crystal, symmetry, case, theory, remark, result
ordered In0.3Ga0.3Al0.4P0.6As0.4, Cm, fixed In3Ga3Al4P6Sb4 cell, PBEsol, -, hole conductivity effective mass (directional harmonic mean) 0.114 m0
Rh2VMg, Fm-3m, -, r²SCAN+SOC, -, density of states N(E) averaged over approximately E_F ± 0.2 eV 0.968 states/eV per atom; largest on-site spin moment 0.855 μB; maximum absolute m_orb over all atomic sites 0.016 μB
Mn3NbZn8, P3m1, at 15 GPa, r2SCAN, -, density of states N(E) averaged over approximately E_F ± 0.4 eV 0.430 states/eV per atom; spin polarisation near the Fermi level -32.79 %; largest on-site spin moment 3.792 μB
1T-NbSe2, -, +1.2% axial strain in the [11-20] direction, N12-SX, -, density of states N(E) averaged over approximately E_F ± 0.2 eV 0.459 states/eV per atom; mean carrier speed at the Fermi energy 5.971 10⁵ m/s
GaYO3, P4mm, fixed BiGaO3 cell, vdW-DF, -, electron effective mass m* 0.32 m0
SnSb2O6, C2/c, -, SOGGA11, -, heat of formation -0.9 eV atom⁻¹
GaHg2AgTe4, I-4, -, MACE-MPA-0 (machine-learned potential), -, G_VRH 13.10 GPa; Young's modulus E in the Hill approximation 34.88 GPa; C11 44.95 GPa; C12 29.09 GPa; C13 29.48 GPa; C33 44.17 GPa
Ir2Ta, Cmmm, -4.5% axial strain in the [100] direction, PBEsol, -, density of states N(E) averaged over approximately E_F ± 0.2 eV 0.490 states/eV per atom; strain energy 32.44 meV atom⁻¹; stress along the uniaxial loading direction (positive for tension) -14.86 GPa
Bi6Y5La, C2/m, -, PET-OMAD-S (machine-learned potential), -, heat of formation -0.9 eV atom⁻¹
MnPt3Co2, Pmm2, -, optB88-vdW, doubtful: it includes the strain energy of another functional's geometry, heat of formation 0.0 eV atom⁻¹
Cu2CoAl4, P4/mmm, -, r2SCAN, -, average volume per atom 14 A^3/atom
GaCo4U, F-43m, -, r2SCAN, -, average volume per atom 13 A^3/atom